First-principles data

Formula & Symmetry & Case & Method & Remark & Result & experimental value \\
\hline
orthorhombic Al$_{6}$Cu$_{2}$Ru & #65 & Pb$_{Al}$ (next to 2 Cu and 2 Ru), 8.33% Pb substitution & PBEsol & doubtful & b 17.60 angstrom & - \\
FeCo & - & (001)-cut slab, ~8 Å thick ({110} of the parent cubic lattice) & AM05 & - & vacuum work function 4.64 eV & - \\
tetragonal TaC & #139 & at a (001) biaxial strain of -1.6% & WC & - & mean density of states in a window of roughly ±0.4 eV centred on E$_{F}$ 0.308 states/eV per atom & - \\
BiSbSeTe2 & R3m & - & LDA & - & Voigt–Reuss–Hill shear modulus 27.75 GPa; Young's modulus E in the Hill approximation 69.25 GPa; C$_{11}$ 88.83 GPa; C$_{12}$ 25.13 GPa; C$_{13}$ 32.09 GPa; C$_{33}$ 60.05 GPa & - \\
CdZnAlGa3O8 & R3m & - & PBEsol+U & - & calculated E$_{gap}$ 2.32 eV & - \\
trigonal ordered CdSe$_{0.5}$Te$_{0.5}$(11-20) & #156 & 4.4 Å thick film & PET-OMAD-S+D3(BJ) (machine-learned potential) & - & γ$_{surf}$ 0.43 J/m2 & - \\
orthorhombic WTaN$_{2}$ & #44 & - & PBE & - & cell length a 2.918 angstrom; b 11.55 angstrom; lattice parameter c 5.037 angstrom; theoretical density 15.37 g/cm³; mean nearest-neighbor separation 2.214 angstrom; closest atom–atom distance 2.214 angstrom & - \\
Mo$_{3}$TaSe$_{5}$S$_{3}$ & - & 2D sheet & PBEsol & doubtful & mean density of states in a window of roughly ±0.4 eV centred on E$_{F}$ 0.368 states/eV per atom & - \\
rhombohedral SnMgN$_{2}$(11-20) & #160 & 3.4 Å thick film & PBEsol & - & γ$_{surf}$ 1.25 J/m2 & - \\
trigonal VTaC & #156 & - & PBEsol & - & formation energy -0.53 eV/atom & - \\
cubic W(1 1 1) & #223 & 8.4 Å thick film & PBEsol & - & vacuum work function 4.50 eV & W (Im-3m): work function 4.3 eV (single crystal, (111) face, thermionic emission) \\
Al3GaSb4 & P-43m & - & PBEsol & - & ω$_{max}$(Γ) of the simulation cell 327.8 1/cm; energy of mixing ΔE$_{mix}$ (reference states: GaSb and AlSb, both in space group F-43m) 3.070 meV/atom & - \\